Calculated properties

According to r2SCAN+rVV10 with HSE06 band edges, a film of NiAl(111) (Pm-3m) on K2PtCl4(100) (P4/mmm) (remark: this method failed a lab check: a barrier's change between two metals on one substrate) has a Φ_Bn of 0.624 eV and a Φ_Bp of 2.45 eV.

According to r2SCAN+rVV10 with HSE06 band edges, a film of Zr5Si3(0001) (P6_3/mcm) on Pr2O3(0001) (P-3m1) (remark: this method failed a lab check: a barrier's change between two metals on one substrate; 4f levels left out) has a Φ_Bn of 1.68 eV and a Φ_Bp of 3.52 eV.